Computed values

boron monophosphide (space group P-6m2) by LDA (remark: doubtful) → hole effective mass (harmonic mean over directions) 0.209 m0
TaNbO5 (space group Pm) by PBEsol (remark: doubtful) → hole effective mass (harmonic mean over directions) 2.169 m0
Pb2SnHfO6 (space group P4mm) by PBE → hole effective mass (harmonic mean over directions) 0.717 m0, energy relative to the P4/mmm phase -16.23 meV atom⁻¹
TiZr2S4Se2, 2D sheet by r2SCAN → hole effective mass (harmonic mean over directions) 0.207 m0
NaBiS2 (space group R-3m), +1.6% biaxial strain in the (0001) plane, other dimensions held by PW91 → hole effective mass (harmonic mean over directions) 0.819 m0
lead zirconate titanate 50/50 (space group P4mm), +1.2% (001) biaxial strain by GLLB-SC → hole effective mass (harmonic mean over directions) 0.691 m0
MgGe2ZrO5 (space group P3m1), +1.5% (0001) biaxial strain by r2SCAN+rVV10 → hole effective mass (harmonic mean over directions) 4.001 m0, ΔE vs. the undeformed cell 5.598 meV atom⁻¹, average in-plane stress (σxx + σyy)/2 (tensile > 0) 3.896 GPa
TaOCl3 (space group P42/mnm), at 1.5 GPa by rev-vdW-DF2 → hole effective mass (harmonic mean over directions) 1.422 m0
B2PN (space group P-4m2), -1.6% (001) biaxial strain by GFN1-xTB (tight binding) → hole effective mass (harmonic mean over directions) 0.389 m0, ΔE vs. the undeformed cell 7.076 meV atom⁻¹, average in-plane stress (σxx + σyy)/2 (tensile > 0) -8.206 GPa
CdZn3Se3Te (space group Pmm2), shear strain of +5.4% between the [010] and [100] directions by PBE → hole effective mass (harmonic mean over directions) 0.171 m0, ΔE vs. the undeformed cell 3.417 meV atom⁻¹, shear stress τ 0.760 GPa
NbS2Cl2 (space group C2/m) by PBE+D3(BJ) (remark: doubtful) → hole effective mass (harmonic mean over directions) 2.129 m0
cubic calcium zirconium trioxide by PBE (remark: doubtful) → hole effective mass (harmonic mean over directions) 1.287 m0
Ba3TiO5 (space group I4/mcm), at 4 GPa by PBE (remark: doubtful) → hole effective mass (harmonic mean over directions) 1.290 m0
BaPbZr2O6 (space group Pmm2), (001) plane strained biaxially by +3%, remaining dimensions unchanged by LDA (remark: doubtful) → hole effective mass (harmonic mean over directions) 1.649 m0
Sb2AsPO10 (space group C2) by revPBE+D3(BJ) (remark: doubtful) → hole effective mass (harmonic mean over directions) 2.779 m0
WCrO6 (space group Amm2) by optB88-vdW → hole effective mass (harmonic mean over directions) 1.554 m0